## Ta(CH3CH(CH2)CH3)(CH3)3Cl* on Al-terminated Al3Ta(110)
rev-vdW-DF2 results
remark: some starts fell apart, so it may be short-lived
Ta–Cl bond distance in the adsorbate: 2.67 Å